How well do first-principles methods describe fluorapatite (Ca5(PO4)3F)?

C66: lab: 49.5 GPa (fluorapatite, sonic velocity); 50.87 GPa (fluorapatite, single crystal, 298 K, natural Durango crystal, adiabatic, ultrasonic pulse superposition) | calculated: PBE0 49.5 GPa; MS2 51.2 GPa; RPBE 40 GPa; AM05 47 GPa; r2SCANh 52.4 GPa; HSE06 49.3 GPa; r2SCAN+D4 52.6 GPa; B3LYP 47.1 GPa; r2SCAN+rVV10 52.9 GPa; SCAN 54.6 GPa; r²SCAN 51.5 GPa; revTPSS 49 GPa; revPBE 41 GPa; PBE 44.8 GPa
C11: lab: 139 GPa (apatite) | calculated: BEEF-vdW 126 GPa; HSE06 139 GPa; r²SCAN 152 GPa; PBE 126 GPa; r2SCAN+D3 159 GPa; RPBE 107 GPa; AM05 132 GPa; B3LYP 130 GPa; revPBE 110 GPa; revTPSS 141 GPa; r2SCAN+D4 157 GPa; MS2 149 GPa; BLYP 116 GPa; PBE0 140 GPa
Shear modulus: lab: 46.4 GPa (apatite, powder, natural mineral, isotropic compact, extrapolated from high pressure to full density, ultrasonic wave propagation) | calculated: r2SCAN+rVV10 46 GPa; r2SCANh 45.4 GPa; r²SCAN 45 GPa; revPBE 35.9 GPa; PBE 37.7 GPa; vdW-DF-cx 41.5 GPa; BEEF-vdW 40 GPa; PBE0 42.2 GPa; r2SCAN+D4 45.1 GPa; r2SCAN0 47.2 GPa; BLYP 35.2 GPa; HSE06 42 GPa; RPBE 35.3 GPa; B3LYP 38.9 GPa